We ran PBEsol on rhombohedral As1 Te2 Tl1(11-20) surface [R3m] (6.2 Å film) and found that its specific surface energy is 0.34 J/m2.
We ran r²SCAN on hexagonal Au1 Mg3 Pd2 Sc3(10-10) surface [P-62m] (18.7 Å film) and found that its specific surface energy is 1.24 J/m2.
When the (11-20) surface of LiBeAs [P63mc] (7.7 Å film) is calculated with PBEsol, the specific surface energy is 0.91 J/m2.
When the (10-10) surface of Y3Pd2Zn [P-3m1] (4.3 Å film) is calculated with r²SCAN, the specific surface energy is 1.19 J/m2.
We ran HSE06 on monoclinic Al5 Co1 Cu4(010) surface [C2/m] (8.0 Å film) (remark: doubtful: it includes the strain energy of another functional's geometry) and found that its specific surface energy is 1.56 J/m2.
When orthorhombic ordered Hf0.5Ti0.5Ge2(010) surface [Amm2] (3.7 Å film) is calculated with PET-MAD-S 1.6 (machine-learned potential), the specific surface energy is 1.48 J/m2.
We ran TM on the (010) surface of Sc3Hf2ZrN6 [C2/m] (14.3 Å film) (remark: doubtful: it includes the strain energy of another functional's geometry) and found that its specific surface energy is 3.30 J/m2.
We ran HSE06 on trigonal Be2 Ca1 P2(11-20) surface [P-3m1] (9.3 Å film) and found that its specific surface energy is 0.79 J/m2.
We ran r²SCAN on tetragonal Fe3 Ni1 Pt2(110) surface [P4/mmm] (3.7 Å film) and found that its specific surface energy is 2.24 J/m2.
When monoclinic ordered Mg0.5Cd0.5Se(010) surface [Cm] (10.6 Å film) is calculated with r2SCAN+rVV10, the specific surface energy is 0.56 J/m2.
We ran r²SCAN on the (110) surface of Ti2MoCu [Fm-3m] (8.7 Å film) and found that its specific surface energy is 2.25 J/m2.
We ran r²SCAN on the (010) surface of Ag2Al [P21/m] (10.4 Å film) and found that its specific surface energy is 1.05 J/m2.
When trigonal F6 Hg1 Li1 Rb1(11-20) surface [P312] (5.4 Å film) is calculated with PBEsol (remark: doubtful: the reference from which the result counts may be unsound), the specific surface energy is 0.16 J/m2.
We ran r2SCAN+rVV10 on double perovskite Ca2FeOsO6(010) surface (5.5 Å film) (remark: doubtful: it includes the strain energy of another functional's geometry) and found that its specific surface energy is 1.60 J/m2.
When tetragonal Al1 Bi1 O6 Sr2(100) surface [I4/m] (8.3 Å film) is calculated with HSE06, the specific surface energy is 1.15 J/m2.
When rhombohedral Mo2 Ta5(0001) surface [R-3m] (6.5 Å film) is calculated with PBEsol, the specific surface energy is 3.62 J/m2.